Calculated properties

r²SCAN run on ordered CdSe0.5S0.5 [I-42d] finished: total magnetic moment per atom = 0.00 μB/atom
HSE06 run on copper mercury tin sulfide Cu2HgSnS4 [I-42m] finished: total magnetic moment per atom = 0.00 μB/atom
r²SCAN run on CsCl-type YAu finished: total magnetic moment per atom = 0.00 μB/atom
r²SCAN run on low-temperature Mn4Al11 finished: total magnetic moment per atom = 0.14 μB/atom
HSE06 run on Bi16SnO19(SO3)7 [P1] finished: total magnetic moment per atom = 0.00 μB/atom
r²SCAN+rVV10 run on Hf3Se4 [P63/m] finished: total magnetic moment per atom = 0.00 μB/atom
r²SCAN+U+rVV10 run on nickel tungsten oxide NiWO4 [P2/c] finished: total magnetic moment per atom = 0.00 μB/atom
r²SCAN run on Sc5Sb4S [I4/m] finished: total magnetic moment per atom = 0.00 μB/atom
r²SCAN+rVV10 run on TbAs3Te6 [P21/m] (remark: 4f moments left out) finished: total magnetic moment per atom = 0.00 μB/atom
r²SCAN run on La2H4Se [R-3m] finished: total magnetic moment per atom = 0.00 μB/atom
PBEsol run on Pd9Si2 [Pnma] finished: total magnetic moment per atom = 0.00 μB/atom
r²SCAN+rVV10 run on fluorite-type BaCl2 finished: total magnetic moment per atom = 0.00 μB/atom